{"formula": "cubic NiAl (nickel monoaluminide)", "sg": "Pm-3m", "case": "Ru diffusion by exchange with a vacancy, Ru on an Al site next to an Al vacancy, the lowest-energy complex having Ru shifted to Ni's site, μ limits set by elemental references or spontaneous vacancies, other phases excluded", "xc": "PBEsol on r2SCAN geometries", "remark": "the same calculation in r2SCAN missed its lab check; a lower, disordered structure isn't counted; an upper bound; diffusion in real samples may be far faster", "activation energy of diffusion with equilibrium vacancies (Ni-rich) [eV]": 2.74, "activation energy of diffusion with equilibrium vacancies (Al-rich) [eV]": 3.86}
{"formula": "VN", "sg": "P-6m2", "case": "Au migration by the vacancy mechanism, on N's site, paired with a vacancy of N, rich limits set by the pure elements or spontaneous vacancies, ignoring other compounds", "xc": "PBEsol on r2SCAN geometries", "remark": "the same calculation in r2SCAN missed its lab check; an upper bound; diffusion in real samples may be far faster", "activation energy of diffusion with equilibrium vacancies (V-rich) [eV]": 3.68, "activation energy of diffusion with equilibrium vacancies (N-rich) [eV]": 6.44}
{"formula": "cubic RuTi", "sg": "Pm-3m", "case": "Hf diffusion by exchange with a vacancy, Hf on an Ru site next to an Ru vacancy, the lowest-energy complex having Hf shifted to Ti's site, μ limits set by elemental references or spontaneous vacancies, other phases excluded", "xc": "PBEsol on r2SCAN geometries", "remark": "the same calculation in r2SCAN missed its lab check; a structure wasn't relaxed in its final electronic state; may not be converged with the cell's size; an upper bound; diffusion in real samples may be far faster", "activation energy of diffusion with equilibrium vacancies (Ru-rich) [eV]": 6.45, "activation energy of diffusion with equilibrium vacancies (Ti-rich) [eV]": 4.94}
{"formula": "tetragonal Ru2Al3", "sg": "I4/mmm", "case": "Mg diffusion by exchange with a vacancy, at an Al lattice site with a paired Al vacancy, rich limits bounded by the pure elements or by spontaneously forming vacancies, no competing compounds included", "xc": "DFT-r2SCAN", "remark": "this method missed its lab check; an upper bound; diffusion in real samples may be far faster", "activation energy of diffusion with equilibrium vacancies (Ru-rich) [eV]": 3.00, "activation energy of diffusion with equilibrium vacancies (Al-rich) [eV]": 4.28}
{"formula": "RuSi", "sg": "Pm-3m", "case": "Mn migration by the vacancy mechanism, on Si's site, paired with a vacancy of Si, rich limits set by the pure elements or spontaneous vacancies, ignoring other compounds", "xc": "optB86b-vdW on r2SCAN geometries", "remark": "the same calculation in r2SCAN missed its lab check; may not be converged with the cell's size; diffusion in real samples may be far faster", "activation energy of diffusion with equilibrium vacancies (Ru-rich) [eV]": 3.06, "activation energy of diffusion with equilibrium vacancies (Si-rich) [eV]": 3.66}
{"formula": "cubic HfN (hafnium mononitride)", "sg": "Fm-3m", "case": "Zr diffusion by exchange with a vacancy, at a Hf lattice site with a paired Hf vacancy, rich limits bounded by the pure elements or by spontaneously forming vacancies, no competing compounds included", "xc": "PBEsol on r2SCAN geometries", "remark": "the same calculation in r2SCAN missed its lab check; diffusion in real samples may be far faster", "activation energy of diffusion with equilibrium vacancies (Hf-rich) [eV]": 6.80, "activation energy of diffusion with equilibrium vacancies (N-rich) [eV]": 4.90}
{"formula": "orthorhombic IrSi (iridium monosilicide)", "sg": "Pnma", "case": "W diffusion by exchange with a vacancy, Ir-substitutional, in a pair with V_Ir, axes chosen so that c > a > b, rich limits at Δμi = 0 or zero vacancy formation energy, whichever is reached first, without other compounds", "xc": "PBEsol on r2SCAN geometries", "remark": "the same calculation in r2SCAN missed its lab check; a lower path may be missing; diffusion in real samples may be far faster", "activation energy of diffusion with equilibrium vacancies (Ir-rich) [eV]": 5.02, "activation energy of diffusion with equilibrium vacancies (Si-rich) [eV]": 3.57}
{"formula": "cubic Al (aluminum)", "sg": "Fm-3m", "case": "Cu diffusion by exchange with a vacancy, replacing aluminum, with an aluminum-site vacancy as its partner", "xc": "RPBE on r2SCAN geometries", "remark": "the same calculation in r2SCAN missed its lab check on differences between solutes", "activation energy of diffusion with equilibrium vacancies [eV]": 1.09, "activation energy of diffusion at a fixed vacancy concentration [eV]": 0.54}